Simulation summary

Compound, Symmetry, System, Functional, Remark, Volume [Å3/atom]
ordered GeS0.5Te0.5, "Cm, No. 8", -0.5% biaxial strain in the (001) plane, PET-MAD-S 1.6 (machine-learned potential), doubtful: it relaxed to a cell whose proportions differ from the given one's by over 8%, 25
HfNi2Si2, "I4/mmm, No. 139", -, PBEsol, -, 13
Ca2MgY, "P4mm, No. 99", -, TPSS, -, 34
Ag2AuTlTiTe4, P-42m, -, PBEsol, -, 32